{"formula": "SnPtTe3S", "sg": "P1", "xc": "rev-vdW-DF2", "589 nm reflectivity [%]": 53.58, "refractive index at a wavelength of 589 nm": 3.773, "extinction coefficient at 589 nm": 3.119, "refractive index at a wavelength of 193 nm": 1.172, "extinction coefficient at 193 nm": 1.944}
{"formula": "RhPt8Pd2", "sg": "C2/m", "case": "(100) surface plane, 6.8 Å thick film", "xc": "r2SCAN+SOC", "electron work function [eV]": 4.99}